Computed values

| formula | symmetry | case | method | Voronoi spin population of the atom [electrons] |
|---|---|---|---|---|
| rutile SnO2 | P42/mnm | F on O's site next to In on Sn's site, charge +1, spin 1/2, about Cs symmetry, nucleus: F with 2 Sn at 2.16 to 2.17 Å and 1 In at 2.32 Å, part of the defect, 3.33 Å from the atom with the most spin | PBEsol on HSE06 geometries | 0.000 |